DFT results

Formula & Symmetry & Method & E$_{form}$ [eV per atom] & observed \\
\hline
YMgCo$_3$Si & R3, #146 & r²SCAN & -0.25 & - \\
KNiTl(CN)2 & P4/mmm & r²SCAN & -0.19 & - \\
KLaTe$_4$ & P4/nbm, #125 & r²SCAN+rVV10 & -1.19 & - \\
anhydrous lithium hydroxide & R3m, #160 & r²SCAN+rVV10 & -1.61 & LiOH (P4/nmm): formation enthalpy = -484.93 kJ/mol, or -1.6753 eV/atom (298.15 K) \\
CuNiF$_6$ & R-3, #148 & r²SCAN+rVV10 & -1.82 & - \\
NbRuPd$_2$ & P4/mmm, #123 & r²SCAN & -0.30 & - \\
AgHgSBr & Pmma, #51 & r²SCAN+D3 & -0.36 & - \\
Mn$_2$TiBr$_6$ & P-31m, #162 & r²SCAN+U+rVV10 & -1.33 & - \\